The (1 1 0) surface of Ba3Ga2Si4 (C2/m) (film thickness 7.9 Å) was studied in r²SCAN+SOC (remark: doubtful: it includes the strain energy of another functional's geometry), where its surface energy equals 0.7 J/m².

Within HSE, the neutral titanium vacancy (site 3 of 4) in Ti4TaV3Si8 (Pmm2) (32-atom simulation cell, with respect to the elemental phases) (remark: doubtful: it includes the strain energy of another functional's geometry) is found to have a formation energy of 2.1 eV.

A neutral Pt-on-Mg antisite in MgTiPtPd (F-43m) (32-atom cell) was studied in HSE03, where its density of states within about 0.4 eV of the Fermi level equals 0.590 states/eV per atom.

SrPbTi6O14 (Pm) was studied in DFT-LDA (remark: doubtful: it includes the strain energy of another functional's geometry), where its formation energy equals -3.2 eV per atom.